(100) orthorhombic PdNiSi2 surface in Pmn21, 6.8 Å film
functional: DFT-PBE
surface energy: 1.48 J/m²

(110) AlAs surface, 22.3 Å film
functional: DFT-PBEsol
remark: doubtful: it includes the strain energy of another functional's geometry
surface energy: 0.81 J/m²

CoNiAl2 in Pmma, (100) surface, 4.0 Å film
functional: MEAM (force field)
surface energy: 1.49 J/m²

(100) tetragonal HfNi2Si2 surface in I4/mmm, 7.5 Å film
functional: DFT-PBE
surface energy: 2.23 J/m²

Zn4S3Se in P3m1, (11-20) surface, 7.7 Å film
functional: DFT-PBEsol
surface energy: 0.44 J/m²

fluorite-type CoSi2 in Fm-3m, (110) surface, 3.8 Å film
functional: DFT-PBE
remark: doubtful: it includes the strain energy of another functional's geometry
surface energy: 1.56 J/m²

(11-20) rhombohedral NaLuS2 surface in R-3m, 3.9 Å film
functional: SevenNet-0 (machine-learned potential)
surface energy: 0.64 J/m²

ScVNO in R3m, (11-20) surface, 6.0 Å film
functional: DFT-PBE
remark: doubtful: it includes the strain energy of another functional's geometry
surface energy: 2.13 J/m²

HfZrO4 in Pc, (010) surface, 5.2 Å film
functional: MACE-MPA-0 (machine-learned potential)
surface energy: 0.85 J/m²

(10-10) InN surface, 9.2 Å film
functional: DFT-PBE
remark: doubtful: it includes the strain energy of another functional's geometry
surface energy: 1.28 J/m²

(100) orthorhombic FeB2 surface in Pnma, 11.9 Å film
functional: vdW-DF-cx
remark: doubtful: it includes the strain energy of another functional's geometry
surface energy: 3.33 J/m²

(0001) hexagonal Mo3TlTe3 surface in P63/m, 4.6 Å film
functional: SevenNet-l3i5 (machine-learned potential)
surface energy: 0.61 J/m²

(010) monoclinic PbSiGe2 surface in Cm, 4.2 Å film
functional: DFT (LDA)
remark: doubtful: it includes the strain energy of another functional's geometry
surface energy: 0.77 J/m²

(010) orthorhombic In2GaAsSb2 surface in Imm2, 6.7 Å film
functional: DFT-PBE
surface energy: 0.44 J/m²

(001) monoclinic FeCoSi4 surface in C2/m, 12.9 Å film
functional: DFT-PBEsol
remark: doubtful
surface energy: 2.25 J/m²

(11-20) rhombohedral Al2NP surface in R3m, 10.3 Å film
functional: DFT-PBEsol
surface energy: 0.44 J/m²

CdZn4Se5 in I-4m2, (100) surface, 4.1 Å film
functional: DFT-PBEsol
remark: doubtful: it includes the strain energy of another functional's geometry
surface energy: 0.38 J/m²

(10-10) trigonal HfZr2N3 surface in P-3m1, 11.1 Å film
functional: vdW-DF-C09
remark: doubtful: it includes the strain energy of another functional's geometry
surface energy: 3.15 J/m²

tetragonal LaC2 in I4/mmm, (001) surface, 9.8 Å film
functional: DFT (LDA)
surface energy: 1.08 J/m²

Sr2CaF6 in P-3m1, (11-20) surface, 5.9 Å film
functional: DFT (LDA)
surface energy: 0.74 J/m²

(11-20) δ-WN surface in P-6m2, 5.7 Å film
functional: PET-MAD-S 1.6 (machine-learned potential)
surface energy: 1.91 J/m²

(101) tetragonal PtGe4 surface in P4/nbm, 7.6 Å film
functional: AM05
remark: doubtful: it includes the strain energy of another functional's geometry
surface energy: 0.64 J/m²

(010) orthorhombic Pd2GeSi surface in Pmc21, 12.6 Å film
functional: MACE-MPA-0 (machine-learned potential)
surface energy: 1.37 J/m²

(001) tetragonal LaNbO4 surface in I41/a, 8.8 Å film
functional: PET-MAD-S 1.6 (machine-learned potential)
surface energy: 0.81 J/m²

(11-20) rhombohedral CuCrS2 surface in R3m, 3.5 Å film
functional: LDA+U
remark: doubtful: it includes the strain energy of another functional's geometry
surface energy: 0.76 J/m²

(11-20) rhombohedral Mo2N surface in R-3m, 4.4 Å film
functional: PET-OMat-S (machine-learned potential)
surface energy: 2.51 J/m²

W2Mo in I4/mmm, (001) surface, 14.2 Å film
functional: DFT-PBE
surface energy: 4.24 J/m²

orthorhombic PdS2 in Pbca, (010) surface, 5.6 Å film
functional: r2SCAN+rVV10
surface energy: 0.60 J/m²

(010) monoclinic Ta2NbTe6 surface in C2/m, 7.2 Å film
functional: DFT-r2SCAN
remark: doubtful: it includes the strain energy of another functional's geometry
surface energy: 0.53 J/m²

w-BN in P63mc, (10-10) surface, 4.4 Å film
functional: PET-MAD-S 1.6 (machine-learned potential)
surface energy: -0.31 J/m²

(010) orthorhombic Fe2Ni surface in Immm, 6.8 Å film
functional: DFT-r2SCAN
remark: doubtful: it includes the strain energy of another functional's geometry
surface energy: 2.53 J/m²

GaAl in Aem2, (100) surface, 9.1 Å film
functional: DFT (LDA)
surface energy: 0.92 J/m²